Calculated properties

monoclinic HfO2, strontium–carbon complex (SrHf–CO), charge state -2, at the O site coordinated by 3 Hf at 2.04–2.14 Å by DFT (r2SCAN) => Bader partial charge q on one hafnium atom lying 2.4 Å from the defect center 2.44 e, Bader partial charge q on one oxygen atom lying 2.5 Å from the defect center -1.29 e, Bader partial charge q on one hafnium atom lying 2.5 Å from the defect center 2.46 e, Bader partial charge q on one oxygen atom lying 2.7 Å from the defect center -1.29 e, q_Bader(O) for one atom 2.8 Å from the defect center (lower of 2 distinct values at this distance) -1.32 e, net Bader charge of one oxygen atom located 2.8 Å from the center of the defect, for the higher-valued of 2 kinds of site there -1.18 e